Simulation summary

[PBEsol ΔSCF on r²SCAN geometries] orthorhombic Hf0.5Zr0.5O2 between TiN(111) electrodes with 5.6 more O per nm², Zr atom (bonded to 7 O at 2.00 to 2.53 Å and 1 N at 2.39 Å; bonded to the added N; 2.8 Å into the orthorhombic Hf0.5Zr0.5O2 from the electrode's outer plane that the polarization points away from) at interstitial N (1.4 Å outside the electrode's outer plane that the polarization points away from) in a stack (remark: atoms' shifts narrowly missed their lab check; one small model of the interface; the oxide has a head-to-head domain wall; includes a wider rearrangement of the stack; atoms move off their sites; without the defect, a final state screened by an electron from the metal, up to 1 eV under the poorly screened one; a final state screened by an electron from the metal, up to 1 eV under the poorly screened one): Zr 3d core-level shift relative to the same atom in the defect-free structure = -0.32 eV, Zr 3d chemical shift due to initial-state effects, relative to the same atom in the defect-free system = -0.58 eV, final-state component of the Zr 3d CLS vs. the same atom in the defect-free cell = 0.26 eV
[HSE06 ΔSCF on r²SCAN geometries] m-ZrO2, Hf(Zr)-H(i), charge +1, atom: Zr with 7 O at 2.04 to 2.25 Å, 2.7 Å from the defect (remark: such values missed their lab check, which had only other elements): Zr 3d binding energy shift with respect to the pristine bulk = 0.38 eV
[r²SCAN ΔSCF] AlN, Zn(Al)-Zr(Al), charge 0, atom: Zr with 4 N at 2.01 to 2.05 Å, part of the defect (remark: such values missed their lab check, which had only other elements): Zr 3d BE shift referenced to the zirconium-on-aluminum defect with charge +1 = -0.67 eV, initial-state component of the Zr 3d XPS chemical shift, referenced to zirconium substituting for aluminum in the +1 charge state = -0.64 eV, final-state screening term in ΔE_B(Zr 3d) relative to Zr_Al(q = +1) = -0.03 eV